| Compound | Case | Functional | Remark | Result |
|---|---|---|---|---|
| a 3-atom Pd cluster on W(110) | lowest form found, unreacted with the surface | r2SCAN+rVV10 | this method missed its lab check | energy released per atom when isolated adatoms aggregate into the cluster (positive if exothermic) 0.09 eV; dissociation energy for loss of one atom as an isolated adatom 0.17 eV; per-atom atomization energy of the supported cluster, to free atoms and the bare surface 5.12 eV |
| 5-atom Au cluster on a free-standing MoS2 monolayer with 1/16 of the top-layer S atoms removed | lowest form found, unreacted with the surface | rev-vdW-DF2 | the same calculation in r2SCAN+rVV10 missed its lab check; each separated part has a vacancy of its own | energy released per atom when isolated adatoms aggregate into the cluster (positive if exothermic) -0.37 eV; dissociation energy for loss of one atom as an isolated adatom -0.14 eV; fragmentation energy into adsorbed clusters of 3 and 2 atoms -0.22 eV |
| 2-atom Ag cluster on the clean buckled-dimer Si(100)-p(2×2) surface | lowest form found, unreacted with the surface | DFT-PBEsol | the same calculation in r2SCAN+rVV10 missed its lab check; may include a change of the surface itself | energy released per atom when isolated adatoms aggregate into the cluster (positive if exothermic) 0.09 eV; dissociation energy for loss of one atom as an isolated adatom 0.19 eV; energy per atom relative to the bulk metal 0.38 eV; per-atom atomization energy of the supported cluster, to free atoms and the bare surface 2.70 eV |
| a 5-atom Co cluster on TiN(111), with a full layer of F in the places of the next N | lowest form found, unreacted with the surface | RPBE | the same calculation in r2SCAN+rVV10 missed its lab check; rests on an intact structure that is metastable against reacting with the surface; a cluster changed between flat and heaped in this method; an idealized termination | energy released per atom when isolated adatoms aggregate into the cluster (positive if exothermic) 1.36 eV; dissociation energy for loss of one atom as an isolated adatom 2.48 eV; energy per atom relative to the bulk metal 2.23 eV; per-atom atomization energy of the supported cluster, to free atoms and the bare surface 2.12 eV; fragmentation energy into adsorbed clusters of 3 and 2 atoms 3.36 eV |
| a 2-atom Cu cluster on bare InP(110) | lowest form found, unreacted with the surface | r2SCAN+rVV10 | this method missed its lab check; an atom lies within the surface; includes the cost of raising sunken adatoms to the surface; rests on an intact structure that is metastable against reacting with the surface | energy released per atom when isolated adatoms aggregate into the cluster (positive if exothermic) 0.45 eV; dissociation energy for loss of one atom as an isolated adatom 0.89 eV |
| adsorbed cobalt cluster of 6 atoms on clean monoclinic HfO2(-111) | lowest form found, unreacted with the surface | DFT-PBEsol | the same calculation in r2SCAN+rVV10 missed its lab check; rests on an intact structure that is metastable against reacting with the surface; a cluster changed between flat and heaped in this method; the flat form isn't level | energy released per atom when isolated adatoms aggregate into the cluster (positive if exothermic) 1.86 eV; dissociation energy for loss of one atom as an isolated adatom 2.42 eV |
| Ru 5-atom cluster on the bare (001) face of tetragonal W2N (β-Mo2N-type) | lowest form found, unreacted with the surface | DFT-PBEsol | the same calculation in r2SCAN+rVV10 missed its lab check; a larger cell may hold a lower, longer shape; rests on an intact structure that is metastable against reacting with the surface; the surface is metastable, as it has a lower form | energy released per atom when isolated adatoms aggregate into the cluster (positive if exothermic) 0.31 eV; dissociation energy for loss of one atom as an isolated adatom 0.71 eV; energy per atom relative to the bulk metal 0.84 eV; per-atom atomization energy of the supported cluster, to free atoms and the bare surface 6.92 eV; fragmentation energy into adsorbed clusters of 3 and 2 atoms 1.52 eV |
| a 5-atom Mo cluster on bare cubic TaN(100), distorted | lowest form found, unreacted with the surface | DFT-PBEsol | the same calculation in r2SCAN+rVV10 missed its lab check; rests on an intact structure that is metastable against reacting with the surface; a soft, vacancy-free slab, unlike the real crystal | energy released per atom when isolated adatoms aggregate into the cluster (positive if exothermic) 1.57 eV; dissociation energy for loss of one atom as an isolated adatom 1.71 eV; energy per atom relative to the bulk metal 1.65 eV; per-atom atomization energy of the supported cluster, to free atoms and the bare surface 5.46 eV; fragmentation energy into adsorbed clusters of 3 and 2 atoms 2.57 eV |
| cluster of 6 Mo atoms on α-cristobalite SiO2(101) with 4.9 surface F per nm² | lowest form found, unreacted with the surface | r2SCAN+rVV10 | this method missed its lab check; rests on an intact structure that is metastable against reacting with the surface | energy released per atom when isolated adatoms aggregate into the cluster (positive if exothermic) 2.75 eV; dissociation energy for loss of one atom as an isolated adatom 4.07 eV; energy per atom relative to the bulk metal 3.03 eV; per-atom atomization energy of the supported cluster, to free atoms and the bare surface 2.96 eV; fragmentation energy into adsorbed clusters of 4 and 2 atoms 5.14 eV; fragmentation energy into adsorbed clusters of 3 and 3 atoms 6.52 eV |
| Ni2/Rh(111) | lowest form found, unreacted with the surface | RPBE | the same calculation in r2SCAN+rVV10 missed its lab check | energy released per atom when isolated adatoms aggregate into the cluster (positive if exothermic) 0.14 eV; dissociation energy for loss of one atom as an isolated adatom 0.29 eV; energy per atom relative to the bulk metal 0.79 eV; per-atom atomization energy of the supported cluster, to free atoms and the bare surface 3.34 eV |
| α-Al2O3(0001)-supported Sn_6 cluster (bare support) | lowest form found, unreacted with the surface | HSE06+D3(BJ)//r2SCAN+rVV10 | the same calculation in r2SCAN+rVV10 missed its lab check | energy released per atom when isolated adatoms aggregate into the cluster (positive if exothermic) 1.24 eV; per-atom atomization energy of the supported cluster, to free atoms and the bare surface 3.17 eV; fragmentation energy into adsorbed clusters of 4 and 2 atoms 1.78 eV |
| Ni_4/ML-MoSe2 (ML = monolayer) | lowest form found, unreacted with the surface | rev-vdW-DF2 | the same calculation in r2SCAN+rVV10 missed its lab check; rests on an intact structure that is metastable against reacting with the surface | energy released per atom when isolated adatoms aggregate into the cluster (positive if exothermic) 0.10 eV; dissociation energy for loss of one atom as an isolated adatom 0.30 eV; energy per atom relative to the bulk metal 1.76 eV; fragmentation energy into adsorbed clusters of 2 and 2 atoms 0.66 eV |
| Ta6/Ru(0001) | lowest form found, unreacted with the surface | DFT-PBEsol | the same calculation in r2SCAN+rVV10 missed its lab check; a larger cell may hold a lower, longer shape | energy released per atom when isolated adatoms aggregate into the cluster (positive if exothermic) -0.09 eV; dissociation energy for loss of one atom as an isolated adatom -0.11 eV; energy per atom relative to the bulk metal 0.40 eV; per-atom atomization energy of the supported cluster, to free atoms and the bare surface 8.53 eV; fragmentation energy into adsorbed clusters of 4 and 2 atoms 0.05 eV; fragmentation energy into adsorbed clusters of 3 and 3 atoms -0.09 eV |
| Ru_2/ML-WS2 (ML = monolayer) | lowest form found, unreacted with the surface | DFT-PBEsol | the same calculation in r2SCAN+rVV10 missed its lab check; rests on an intact structure that is metastable against reacting with the surface; a cluster changed between flat and heaped in this method | energy released per atom when isolated adatoms aggregate into the cluster (positive if exothermic) 0.61 eV; dissociation energy for loss of one atom as an isolated adatom 1.22 eV; energy per atom relative to the bulk metal 3.70 eV; per-atom atomization energy of the supported cluster, to free atoms and the bare surface 4.07 eV |
| a 4-atom Pt cluster on monolayer WSe2 | lowest form found, unreacted with the surface | DFT-PBEsol | the same calculation in r2SCAN+rVV10 missed its lab check | energy released per atom when isolated adatoms aggregate into the cluster (positive if exothermic) 0.92 eV; dissociation energy for loss of one atom as an isolated adatom 1.93 eV; energy per atom relative to the bulk metal 2.31 eV; fragmentation energy into adsorbed clusters of 2 and 2 atoms 3.17 eV |
| In3/Mo(110) | lowest form found, unreacted with the surface | RPBE | the same calculation in r2SCAN+rVV10 missed its lab check | energy released per atom when isolated adatoms aggregate into the cluster (positive if exothermic) 0.10 eV; dissociation energy for loss of one atom as an isolated adatom 0.14 eV; per-atom atomization energy of the supported cluster, to free atoms and the bare surface 2.67 eV |
| adsorbed tin cluster of 3 atoms on clean MgO(100) | lowest form found, unreacted with the surface | rev-vdW-DF2 | the same calculation in r2SCAN+rVV10 missed its lab check | energy released per atom when isolated adatoms aggregate into the cluster (positive if exothermic) 1.07 eV; dissociation energy for loss of one atom as an isolated adatom 1.32 eV |